DFT results

formula  symmetry  method  remark  result
Ta6MnAl6  R-3m, no. 166  r2SCAN meta-GGA  -  magnetization M 0.00 μB per atom
barium superoxide  P21/c, no. 14  r²SCAN shifted to the HSE06 gap  -  computed absorption onset relative to the band gap 0.05 eV; threshold energy for direct absorption of 10 per micrometer 2.56 eV; α_direct at λ = 589 nm 0.00 per μm; η_max of an ideal 0.5 μm thick solar cell (direct transitions only) 14.9 %
C26H20N2O2S4  P-1  r²SCAN+rVV10  -  energy above the convex hull 166 meV per atom; energy of cohesion 5.17 eV atom⁻¹; calculated density 1.58 g/cc
Y3Mg2Pd4  C2/m, no. 12  r2SCAN meta-GGA  -  mean Y Bader volume 17.0 Å^3; mean Mg Bader volume 7.3 Å^3; mean Pd Bader volume 31.4 Å^3
BaAgTeBr  P4/nmm  r²SCAN+rVV10 shifted to the HSE06 gap  -  long-wavelength limit of the optical refractive index n∞ 2.52; high-frequency dielectric constant ε∞ 6.33; optical constant n at 589 nm 2.76; zero-frequency electronic birefringence Δn(0) 0.165; Δn(589 nm) 0.248; threshold energy for direct absorption of 1 per micrometer 2.62 eV
SrCaSe2  P4/nmm  HSE06 hybrid DFT  -  computed lowest direct bandgap 2.99 eV; bandgap calculated with spin–orbit coupling (SOC) 2.85 eV; computed direct band gap with SOC 2.85 eV
MgPt2Al5  Immm, no. 71  r2SCAN meta-GGA  -  Pt 5d partial density of states at the Fermi level per eV per Pt atom 0.17; Al 3p partial density of states at the Fermi level per eV per Al atom 0.30
Ca3ZnO  Pm-3m, no. 221  r2SCAN meta-GGA  metallic, and in good metals electrons carry most of the heat  bulk/shear modulus ratio 1.67; longitudinal speed of sound 5.54 km/s; transverse wave speed cT 3.20 km/s; average elastic wave velocity vm 3.55 km/s; characteristic Debye temperature Θ 376 K; theoretical minimum κL 0.84 W/m·K